DFT results

Task: estimate the DFT-LDA result for Al4Se3Po2 (C2/m).
Answer: E_form -0.44 eV atom⁻¹

Task: estimate the r2SCAN meta-GGA result for Ba4ZnCuO6 (barium zinc copper oxide) (C2/m).
Answer: lowest zone-center optical phonon frequency (negative if imaginary) 56.82 cm⁻¹

Q: What does AM05 give for cubic hafnium(IV) nitride?
A: The calculated band gap E_g is 0.85 eV.
In the lab, it shows a band gap of 1.8 eV (cubic (c-Hf3N4)).

Task: estimate the SevenNet-0 (machine-learned potential) result for SrO4 (C2/c) (remark: doubtful: it relaxed to a cell whose proportions differ from the given one's by over 8%).
Answer: atomic volume 13.2 Å³ per atom

Q: What does r2SCAN meta-GGA give for Sr2CdO3 (P-3m1) (remark: without LO-TO splitting)?
A: The top zone-centre optical mode is 450 cm⁻¹.

Q: What does DFT (PBEsol) give for AgInCl4 (silver indium chloride) (I-4) (at p = 3 GPa)?
A: The atomic volume is 24.2 Å³ per atom.

Q: What does rVV10 give for gamma-indium monoselenide (applied [1-100]–[0001] shear of +3%)?
A: The strain energy per atom is 0.920 meV atom⁻¹ and the σ_shear is 0.333 GPa.

Q: What does r2SCAN+D3(BJ) give for SrPtTeO6 (P312) (-4.5% biaxial strain in the (0001) plane)?
A: The strain energy per atom is 51.69 meV atom⁻¹ and the mean biaxial stress (tension positive) is -13.28 GPa.

Task: estimate the GFN1-xTB (tight binding) result for B2AsN (P-4m2) ((001) plane strained biaxially by +0.5%).
Answer: calculated band gap E_g 2.01 eV

Q: What does r2SCAN meta-GGA give for NaCl-type gallium nitride?
A: The ρ_calc is 7.376 g/cm3, the average nearest-neighbor distance ⟨d_NN⟩ is 2.112 angstrom, the a is 4.225 angstrom and the average Ga-site bond length (6 nearest neighbors) is 2.112 angstrom.
Experiment gives GaN (P63mc) a density of 6.15 g/cm³ (298 K).

Q: What does r2SCAN meta-GGA give for WTaGe2Si2 (C2/m)?
A: The EPC constant λ is 0.252 and the electronic mean free path at T = 300 K is 11.97 nm.

Task: estimate the r2SCAN meta-GGA result for intermetallic Sr2IrGa (R3m).
Answer: ρλ along the c-axis 30.11 10⁻¹⁶ Ω m²